Calculated properties

We ran DFT-PBEsol on Ga3BP3Sb (Amm2) and found that its D(E) averaged from about 0.2 eV below to about 0.2 eV above EF is 0.101 states/eV per atom, its G_Hill is 39.04 GPa, its Young's modulus E in the Hill approximation is 100.1 GPa, its Poisson's ratio (Voigt–Reuss–Hill average) is 0.282, its Vickers hardness predicted by an empirical model is 5.895 GPa and its polycrystalline longitudinal elastic wave velocity vl is 5.290 km s⁻¹.

We ran WC on IrGe2 (P6/mmm) and found that its D(E) averaged from about 0.2 eV below to about 0.2 eV above EF is 0.837 states/eV per atom.

When AlCa2Sr (P4/mmm) is calculated with r²SCAN+rVV10, the D(E) averaged from about 0.2 eV below to about 0.2 eV above EF is 0.821 states/eV per atom and the average Fermi velocity is 4.486 10⁵ m/s.

When CClF3 (Cmc21) is calculated with BLYP+D3(BJ) (remark: without LO-TO splitting), the maximum zone-center phonon frequency (no LO-TO splitting) is 1074 cm-1.

We ran mBEEF on Pt2CdZnMg2O8 (Imm2) and found that its cell volume per atom is 11.7 Å³ per atom.

We ran DFT (LDA) on GaCsSe2 (C2/c) and found that its heat of formation is -0.97 eV atom⁻¹.

When MgHg2Cd3S3Te3 (P31m) is calculated with DFT (LDA), the G_Hill is 14.44 GPa, the Young's modulus E in the Hill approximation is 39.66 GPa, the maximum zone-centre phonon frequency ω_max of the modelled cell is 370.2 cm-1, the mixing enthalpy with respect to P3m1 MgCdSTe and P3m1 HgCdSTe is -0.202 meV/atom, the Poisson's ratio (Voigt–Reuss–Hill average) is 0.373 and the polycrystalline longitudinal elastic wave velocity vl is 3.415 km s⁻¹.

We ran DFT-PBEsol on ZnZrMg (P4/nmm) and found that its electron-phonon resistivity at 300 K is 26.6 micro-ohm cm.

When Ga2InSe2 (Cm) (on the lattice of InGa2Te2) is calculated with DFT-r2SCAN, the D(E) averaged from about 0.2 eV below to about 0.2 eV above EF is 0.274 states/eV per atom.

We ran DFT-PBEsol on B3AlP3As (Amm2) (remark: without LO-TO splitting) and found that its maximum zone-center phonon frequency (no LO-TO splitting) is 692 cm-1.

We ran OFR2 on Sr2CuAl (R3m) (on the lattice of Sr2PtAl) and found that its computed bandgap energy is 0.00 eV.

When BaNi2P4 (I4/mmm) is calculated with DFT-r2SCAN, the length of lattice vector a is 6.534 Å, the c is 5.753 Å, the ρ is 5.119 g/cm3 and the mean nearest-neighbor separation is 2.363 Å.